First-principles data

## Cr2SiO4 (space group Fddd, no. 70)
LAK results
Cr spin magnetic moment ms: 2.96 μB

## Cr3B4 (space group Immm, no. 71)
LAK results
Cr spin magnetic moment ms: 1.86 μB

## SmCrO3 (space group Pnma)
BEEF-vdW results
remark: 4f moments left out
Cr spin magnetic moment ms: 2.33 μB

## CrCl3 (space group C2/m)
DFT-PBEsol results
Cr spin magnetic moment ms: 2.61 μB
measured: CrCl3 (vacancy-ordered CdCl2 type): ordered moment 3 μB (for Cr)

## CrCl2 (space group Pnnm)
BLYP results
remark: it relaxed far from the starting structure
Cr spin magnetic moment ms: 3.32 μB
measured: ordered moment 3.86 μB (distorted rutile, for Cr)

## tongbaite (Cr3C2)
HSE06+D3 results
Cr spin magnetic moment ms: 2.25 μB
C spin magnetic moment ms: 0.18 μB

## spinel ZnCr2S4 (space group Fd-3m)
r2SCAN-L results
Cr spin magnetic moment ms: 2.64 μB

## orthorhombic CrAs
DFT-PBE results
Cr spin magnetic moment ms: 2.14 μB
As spin magnetic moment ms: 0.01 μB
measured: ordered moment 1.7 μB (MnP type, for Cr, double-helical magnetic order)